Simulation summary

compound & symmetry & case & functional & remark & a$_{iso}$(²⁷Al) [MHz] & ²⁷Al dipolar hyperfine coupling b (A$_{∥}$ = a$_{iso}$ + 2b) [MHz] \\
\hline
theta-Al$_{2}$O$_{3}$ & No. 12 & complex of a F-on-O substitution and a F-on-O substitution, charge -1, spin 1/2, on the O site with 3 Al at a mean 1.83 Å and the O site with 3 Al at a mean 1.79 Å, about C1 symmetry, nucleus: Al with 5 O at 1.88 to 2.04 Å, 2.86 Å from the atom with the most spin & PBEsol on HSE06 geometries & the isotropic part lacks core polarization & 549 & 17.4 \\